Calculated properties

1. otherwise H-saturated Si(110) surface, band of the bend of SiH bonded to three Si (4 modes per cell) at the reacting site after the step SiH3Cl(g) → SiH3* + Cl* (at two bonded surface atoms (bare Si and bare Si)), slab model with a cell area of 1.3 nm²: r2SCAN+rVV10 (remark: the product may have lower forms) harmonic wavenumber of the lowest mode in the band 599 1/cm, ν̃_harm of the band's highest-wavenumber component 660 1/cm
2. niobium metal (Nb) (Im-3m), (123)[11-1] shear loading, all other σ_ij = 0: r²SCAN (remark: the structure may change to another form before the highest stress) interatomic distance of the Nb-Nb neighbours stretched most by the load at 17.5% strain in shear 3.155 Å, interatomic distance of the Nb-Nb neighbours stretched most by the load at 21% strain in shear 3.204 Å, interatomic distance of the Nb-Nb neighbours stretched most by the load at 24.5% strain in shear 3.250 Å, interatomic distance of the Nb-Nb neighbours stretched most by the load at 26.2% strain in shear 3.268 Å
3. hydrogen interstitial (H_i) in amorphous Ga-Zn oxide with Ga:Zn = 1:1, model 6 (162 atoms/cell): r²SCAN (remark: a learned potential made the glass; the activation energy is too high, to judge by measurements) minimax barrier for long-range diffusion starting at the lowest-energy site, charge state +1 1.27 eV
4. Ir(CO)₄* dissociation into Ir(CO)₃* and CO* on Ir(111): harmonic transition-state theory on rev-vdW-DF2 (remark: this method missed its lab check on barriers) log10 of the reverse rate constant in s⁻¹ at 300 °C, per site at unit coverages 5.5
5. nickel monosilicide (NiSi) (Pnma), free-standing 1.84 nm thick (010) film, 11 layers of atoms, upper face decorated with ordered oxygen adatoms at an areal density of 3.5 nm⁻²: PBEsol on rescaled r2SCAN geometries (remark: this method missed its lab check on elements' work functions) average work function of the top and bottom surfaces 4.94 eV
6. gas-phase ligand exchange RhCp(CO)2 + AlCl3 → RhCl(CO)2 + AlCpCl2: ωB97X-D3(BJ) d(Rh–Cl) of the new bond in the first product 2.24 Å, Mayer bond order of the first product's new rhodium–chlorine bond 0.84, net atomic charge of Rh in the first product by Hirshfeld partitioning 0.27 e, d(Al–C) of the new bond in the second product 2.19 Å, Mayer bond order (MBO) of the newly formed Al–C bond in the second product 2.18, Hirshfeld charge of the aluminum atom in the second product 0.46 e
7. single gas-phase pair of neutral I and W atoms, lowest-energy state found, zero impact parameter, as a function of c.m. collision energy: scalar-relativistic LDA (remark: not checked against measurements; lacks spin-orbit coupling, which matters here) minimum interatomic separation R_min in a collision at 1 eV 1.981 Å, minimum interatomic separation R_min in a collision at 3 eV 1.909 Å, minimum interatomic separation R_min in a collision at 10 eV 1.754 Å, minimum interatomic separation R_min in a collision at 30 eV 1.544 Å, minimum interatomic separation R_min in a collision at 100 eV 1.263 Å
8. vacancy-compensated, anion-doped Pca2₁ ZrO₂ with N on 3.12% of anion sites and 1.56% of O sites empty, (111)-oriented layer strained -2% along both in-plane axes, Zr₃₂O₆₁N₂ cell: GGA-PBEsol (remark: not checked against measurements) lattice parameter a 5.207 Å, unit-cell parameter b 5.032 Å, c 5.058 Å
9. atomic phosphorus adsorbed on Si-terminated Mo₃Si(110): RPBE//rev-vdW-DF2 (remark: the same calculation in rev-vdW-DF2 missed its lab check) E_f (vs. PH₃(g), H₂(g)) -0.97 eV
10. aqueous-phase attack of the H₂F₃⁻ ion that cleaves the Si–N bond of Si(NH₂)₂(OH)-NHSiH₃ (a cluster representing silicon nitride), associative pathway, 3 additional explicit waters, etchant concentration 1 mol/L: ωB97M-V/C-PCM//B3LYP-D4 (remark: this method missed its lab check) relative free energy ΔG of the adduct INT3 at 25 °C with the separated reactants as reference -63.7 kJ mol⁻¹, Gibbs free energy change from the separated reactants to the fourth intermediate (an adduct) at 25 °C -17.7 kJ mol⁻¹, relative Gibbs energy of TS5 (H transfer, 25 °C, separated reactants = 0) -11.0 kJ mol⁻¹, free-energy difference at 25 °C (fifth intermediate, an adduct, minus separated reactants) -24.2 kJ mol⁻¹, Gibbs energy of the sixth activated complex (Si-N cleavage) minus the summed Gibbs energies of the isolated reactants at 25 °C -15.5 kJ mol⁻¹, product-complex free energy at 25 °C, referenced to the free reactants -62.5 kJ mol⁻¹
11. amorphous SiO2 with 4.1 OH per nm², reaction O-H* + Hf(NMe2)4 → O-Hf(NMe2)3* + HNMe2 (Hf(NMe2)4 = tetrakis(dimethylamido)hafnium) at a full inhibitor layer of trimethoxy(propyl)silane (bound by Si(nPr)(OMe)3 + H* → SiC5H13O2* + CH4O; 2.8 per nm²), 1.45 nm² cell, gas at 10 Pa: transition-state theory on r2SCAN+rVV10 (remark: not checked against measurements; from a constrained structure, not a true saddle; one patch of a glass that a learned potential made; the slab has a lower form; with estimated vibrations) lg(r_net / s⁻¹) per site, competing pathways excluded, T = 150 °C -24.6, lg(r_net / s⁻¹) per site, competing pathways excluded, T = 250 °C -21.0, lg(r_net / s⁻¹) per site, competing pathways excluded, T = 350 °C -18.4
12. SiCl₂ on fluorinated alpha-Al₂O₃(0001) with 15.3 bridge-bonded F per nm², intact molecule, surface coverage 0.73 nm^-2: r2SCAN+rVV10 substrate deformation energy E_def,sub 0.00 eV, adsorbate deformation energy 0.00 eV, interaction energy of adsorbate and substrate frozen in their adsorbed geometries -0.29 eV, E_ads,nl (nonlocal dispersion part of the adsorption energy) -0.21 eV, ΔZPVE upon adsorption 0.01 eV, harmonic wavenumber of the highest-frequency adsorbate mode 504 1/cm